First-principles data

| formula | method | remark | [1-10] diffusion activation energy, migration plus any defect formation [eV] | [11-1] diffusion activation energy, migration plus any defect formation [eV] | activation energy in the easiest direction minus the bulk value [eV] | effective boundary activation energy with segregation, Q_gb + E_seg, minus the bulk activation energy (lowest-Q direction) [eV] |
|---|---|---|---|---|---|---|
| S diffusion along the Σ3 (112)[1-10] symmetric tilt grain boundary in fcc Rh | RPBE | the same calculation in r2SCAN missed its lab check | 0.71 | 2.11 | -1.37 | -2.52 |